Computed values

Calculations on the reaction O-Si(SiCl3)Cl2* + H2O → O-Si(SiCl3)Cl(OH)* + HCl (co-reactant's ligand exchange; following O-H* + Si2Cl6 → O-Si(SiCl3)Cl2* + HCl; the grafted Si is bonded to one O of the surface; SiCl3 = trichlorosilyl) on amorphous InGaZnO4 with 6.9 OH per nm² (1.16 nm² cell) with transition-state theory on rev-vdW-DF2//r²SCAN+rVV10 (remark: r2SCAN+rVV10 missed its lab check on barriers; one patch of a glass that a learned potential made) yield a log10 of the rate constant in s⁻¹ from an intermediate at 300 °C of 5.7 and a log10 of the rate constant in s⁻¹ from an intermediate at 400 °C of 6.8.
Calculations on a neutral Be atom interacting with a neutral Ir atom in vacuum (lowest electronic state found, classical scattering by the repulsive part of the potential, by centre-of-mass energy) with scalar-relativistic LDA (remark: not checked against measurements) yield a diffusion cross section at 100 eV of 2.30 Å², a diffusion cross section at 300 eV of 1.33 Å², a diffusion cross section at 1000 eV of 0.634 Å² and a diffusion cross section at 3000 eV of 0.282 Å².
With rev-vdW-DF2, we obtain for surface decomposition of SiBr2I* to SiBrI* + Br* on the Si termination of NbSi2(10-12) a Si-Br separation at the saddle point for the dissociating bond of 2.71 Å, an imaginary frequency of the transition state (magnitude, rigid slab) of 68 cm⁻¹, a net QTAIM charge on the adsorbate in the transition state of -0.59 e and a ΔZPE‡ (forward) of -0.01 eV.
Calculations on the surface step N2H4* + F* → NH2NH* + HF* on the (110) face of molybdenum with harmonic transition-state theory on rev-vdW-DF2 (remark: this method missed its lab check on barriers; a lower minimum lies just before the saddle) yield a log10 of the forward rate constant in s⁻¹ at 200 °C, per site at unit coverages of 5.3, a log10 of the forward rate constant in s⁻¹ at 300 °C, per site at unit coverages of 6.5 and a log10 of the forward rate constant in s⁻¹ at 400 °C, per site at unit coverages of 7.4.
Calculations on the reaction O-H* + HfCl4 → O-HfCl3* + HCl at a full inhibitor layer of trimethoxy(propyl)silane (bound by Si(nPr)(OMe)3 + H* → SiC5H13O2* + CH4O; 2.0 per nm²), less one molecule per cell, on amorphous TiO2 with 4.1×10¹⁴ OH/cm² (1.46 nm² cell, gas at 10 Pa) with transition-state theory on rev-vdW-DF2//r²SCAN+rVV10 (remark: not checked against measurements; one patch of a glass that a learned potential made; with estimated vibrations) yield an E_A (Arrhenius) for volatile product desorption at 250 °C of 0.42 eV and a lg(k_des/s⁻¹) for gaseous product desorption, T = 250 °C of 11.7.
Calculations on the 180° domain wall on (11-20) in wurtzite ZnS (the armchair inversion boundary, at +2% biaxial strain across the polar axis) with LDA on r²SCAN+rVV10 geometries (remark: not checked against measurements) yield a DW energy of 176.4 mJ/m² and a domain-wall migration barrier per unit area of 131.1 mJ/m².
With PBE0-D3(BJ), we obtain for gaseous Fe(MeCp)2 a permanent dipole moment of 0.42 D, a HOMO energy level of -5.74 eV, a calculated ΔE_HOMO-LUMO of 5.58 eV, an E_ZPE of 593.5 kJ mol⁻¹, an entropy at 298 K and standard pressure of 435 J/(mol K) and a wavenumber of the strongest IR-active mode in the harmonic approximation of 3043 cm⁻¹.
Calculations on bond cleavage in MoBr4* yielding MoBr3* and Br* on the Mo/N-terminated (001) facet of β-phase Mo2N with harmonic transition-state theory on RPBE//rev-vdW-DF2 (remark: it probably has a faster way to split; a reactant or product has no intact minimum) yield a log10 of the forward rate coefficient in s⁻¹ at 200 °C of 5.3, a log10 of the forward rate coefficient in s⁻¹ at 300 °C of 6.6, a log10 of the forward rate coefficient in s⁻¹ at 400 °C of 7.5 and a log10 of the reactive sticking probability at 300 °C of 0.0.